{"compound": "amorphous indium gallium zinc oxide with an atomic ratio of In:Ga:Zn = 1:1:4", "system": "Zn atom (bonded to 6 O; 3.29 Å from the defect) at an O vacancy (charge 0; the missing O was bonded to 1 In and 3 Zn; nearest metals Zn at 1.5 Å, Zn at 1.7 Å, Zn at 1.8 Å, In at 2.3 Å and Zn at 3.3 Å)", "method": "DFT (r2SCAN)", "remark": "not checked against measurements; a learned potential made the glass; with the core hole its sign may differ", "initial-state Zn 1s binding-energy shift (relative to its element's mean in the defect-free film) [eV]": 0.01, "initial-state Zn 1s binding-energy shift (relative to the same atom without the defect) [eV]": 0.01}
{"compound": "a-InGaZnO4 at a low density of 5.53 g/cm³", "system": "Zn atom (bonded to 3 O; to 4 O without the defect; 2.70 Å from the defect) at an O vacancy holding one H (charge +1; as H on metal; the missing O was bonded to 2 In and 1 Zn; nearest metals In at 2.1 Å, In at 2.1 Å, Zn at 2.7 Å, Zn at 3.6 Å and Zn at 3.6 Å)", "method": "DFT (r2SCAN)", "remark": "not checked against measurements; a learned potential made the glass; without the cell's charged background, about 0.2 eV higher per unit of positive charge; with the core hole its sign may differ", "initial-state Zn 1s binding-energy shift (relative to its element's mean in the defect-free film) [eV]": 0.77, "initial-state Zn 1s binding-energy shift (relative to the same atom without the defect) [eV]": 1.09}
{"compound": "amorphous In-Ga-Zn oxide (In:Ga:Zn = 2:1:2)", "system": "Zn atom (bonded to 4 O; 2.27 Å from the defect) at interstitial H (charge -1; as H on metal; nearest metals Zn at 1.5 Å, Zn at 1.9 Å, Zn at 2.3 Å, In at 2.7 Å and Zn at 3.3 Å)", "method": "DFT (r2SCAN)", "remark": "not checked against measurements; a learned potential made the glass; usually not the lowest form at this charge; includes a lasting rearrangement of the glass; without the cell's charged background, about 0.2 eV higher per unit of positive charge; with the core hole its sign may differ", "initial-state Zn 1s binding-energy shift (relative to its element's mean in the defect-free film) [eV]": -0.10, "initial-state Zn 1s binding-energy shift (relative to the same atom without the defect) [eV]": -0.16}
{"compound": "Ga-Zn-O in the amorphous phase (Ga:Zn at. ratio 1:2)", "system": "Zn atom (neighbours O at 1.91, 1.92, 1.95 and 2.12 Å; nearest metal Zn at 2.75 Å), pristine, quenched model 2", "method": "DFT (r2SCAN)", "remark": "not checked against measurements; a learned potential made the glass", "initial-state Zn 1s binding-energy shift (relative to its element's mean in the defect-free film) [eV]": 0.05}
{"compound": "amorphous indium gallium zinc oxide with an atomic ratio of In:Ga:Zn = 2:1:1", "system": "Zn atom (bonded to 4 O; 3.68 Å from the defect) at interstitial H (charge -1; as a hydroxyl; nearest metals Zn at 2.5 Å, Zn at 2.6 Å, In at 2.6 Å, In at 2.8 Å and Ga at 2.8 Å)", "method": "DFT (r2SCAN)", "remark": "not checked against measurements; a learned potential made the glass; metals trap two of the electrons, and in HSE06 such forms are almost never as stable as charge +1; includes a lasting rearrangement of the glass; without the cell's charged background, about 0.2 eV higher per unit of positive charge; with the core hole its sign may differ", "initial-state Zn 1s binding-energy shift (relative to its element's mean in the defect-free film) [eV]": 0.08, "initial-state Zn 1s binding-energy shift (relative to the same atom without the defect) [eV]": 0.10}
{"compound": "amorphous In-Ga-Zn oxide (In:Ga:Zn = 1:3:6)", "system": "Zn atom (bonded to 4 O; 2.49 Å from the defect) at an O vacancy holding two H (charge 0; as two H on metals; the missing O was bonded to 1 In, 1 Ga and 2 Zn; nearest metals Ga at 1.8 Å, Zn at 1.8 Å, Zn at 2.5 Å, In at 2.9 Å and Zn at 3.5 Å)", "method": "DFT (r2SCAN)", "remark": "not checked against measurements; a learned potential made the glass; includes a lasting rearrangement of the glass; with the core hole its sign may differ", "initial-state Zn 1s binding-energy shift (relative to its element's mean in the defect-free film) [eV]": -0.02, "initial-state Zn 1s binding-energy shift (relative to the same atom without the defect) [eV]": -0.16}
{"compound": "Ga-Zn-O in the amorphous phase (Ga:Zn at. ratio 1:5)", "system": "Zn atom (with a share of the trapped electrons; neighbours O at 1.92, 1.96 and 2.31 Å; nearest metal Ga at 2.60 Å; 1.61 Å from the defect) at an O vacancy (charge 0; the missing O was bonded to 1 Ga and 2 Zn; nearest metals Ga at 1.6 Å, Zn at 1.6 Å, Zn at 1.7 Å, Zn at 3.2 Å and Ga at 3.3 Å)", "method": "DFT (r2SCAN)", "remark": "not checked against measurements; a learned potential made the glass; with the core hole its sign may differ", "initial-state Zn 1s binding-energy shift (relative to its element's mean in the defect-free film) [eV]": 1.02, "initial-state Zn 1s binding-energy shift (relative to the same atom without the defect) [eV]": 1.11}
{"compound": "amorphous indium gallium zinc oxide with an atomic ratio of In:Ga:Zn = 5:1:6", "system": "Zn atom (bonded to 4 O; 2.62 Å from the defect) at an O vacancy (charge +2; the missing O was bonded to 1 In, 1 Ga and 2 Zn; nearest metals In at 2.2 Å, Zn at 2.6 Å, Zn at 2.8 Å, Ga at 2.9 Å and Zn at 3.0 Å)", "method": "DFT (r2SCAN)", "remark": "not checked against measurements; a learned potential made the glass; the structure isn't a minimum in HSE06; without the cell's charged background, about 0.2 eV higher per unit of positive charge; with the core hole its sign may differ", "initial-state Zn 1s binding-energy shift (relative to its element's mean in the defect-free film) [eV]": 0.49, "initial-state Zn 1s binding-energy shift (relative to the same atom without the defect) [eV]": 0.45}